DFT (PBEsol) gives orthorhombic ordered Al0.5Ga0.5Sb (C222) a mass per unit volume of 6.196 g cm⁻³, an avg. NN distance r_NN of 2.805 Å, a unit-cell edge length a of 3.126 Å, a b of 22.89 Å, a lattice parameter c of 7.645 Å and an average nearest-neighbor distance around Al (CN = 6) of 2.911 Å.

r2SCAN meta-GGA predicts that rhombohedral Ga5BiAl2O12 (R3) (remark: doubtful: it includes the strain energy of another functional's geometry) has a ΔE_mix vs. R3 Bi3AlO6 and R3 Ga3AlO6 of 66.69 meV per atom.